Calculated properties

At the GGA-PBEsol level, zincblende gallium bismuthide shows a volume per atom of 31.7 Å³/atom.